First-principles data

formula; space group; case; theory; remark; result
Dy4S2Zn; Cmcm, no. 63; -; r²SCAN; -; bulk elastic modulus 77 GPa
Y3AlN2; P63/mmc; -; r²SCAN; -; "hyperbolic bandwidth 0.39 eV; chroma 13; L* value 69.3; CIELAB a* 7; CIE 1976 colour parameter b* 11; minimum plasma frequency over polarization directions 1.30 eV"
VB3; C2/m; (40-1) surface; r²SCAN; -; surface energy 3.11 J m⁻²
Ti2VO5; C2/c; -; HSE06; -; E_form -3.05 eV per atom
Cd2HgSSe2; Cmc21, no. 36; -; strained cells' levels (r2SCAN, without spin-orbit coupling); -; conduction-band deformation potential 4.4 eV
Sr3Al2As4; C2/c; (201) surface; r2SCAN+rVV10; -; surface energy 0.78 J m⁻²
O9SnV3; P-1, no. 2; temperature: 300; Boltzmann equation in the hybrid HSE06; without scattering by spins; "average lattice thermal conductivity at 300 K from the Boltzmann transport equation (HSE06) 3.69 W/(m K); κL along the lowest-κL direction (HSE06, 300 K) 2.50 W/(m K); HSE06 anisotropy ratio (max/min) of the lattice thermal conductivity at 300 K 1.87"
Cu2GaHf; P63/mmc, no. 194; -; r²SCAN; -; "calculated density 10.50 g/cm3; formation energy ΔEcp relative to the most competing phases 26 meV/atom; E_coh per atom 4.57 eV per atom; density of states at the Fermi level 0.37 per eV per atom"
BrI2K3(21-32) slab; P-3m1, no. 164; -; r²SCAN; -; surface energy 0.18 J m⁻²
F7MnRb3; P4/mbm, no. 127; -; HSE06; -; calculated VBM–CBM gap 4.38 eV
HfNTi; Cmmm, no. 65; -; r²SCAN; -; "rms group velocity of electrons at the Fermi energy 4.23 10⁵ m/s; unscreened plasma frequency along a 2.93 eV; intraband plasma frequency for b-axis polarisation 2.86 eV; intraband plasma frequency for c-axis polarisation 5.05 eV"
O9Pb2V3; Cc, no. 9; -; r2SCAN+U; -; magnetic moment 0.00 μB/atom
Y2Pd2Al; C2/c; -; phonons alone in r2SCAN, at 300 K; -; r2SCAN electron mean free path at 300 K 4.1 nm
MoSiZr; Pnma, no. 62; -; r²SCAN; -; "shear modulus 107 GPa; elastic modulus 270 GPa"
GeHTi2; P63/mmc, no. 194; -; r²SCAN; -; bulk elastic modulus 136 GPa
HfLi2O3; Cmmm, no. 65; -; r²SCAN; -; bulk elastic modulus 134 GPa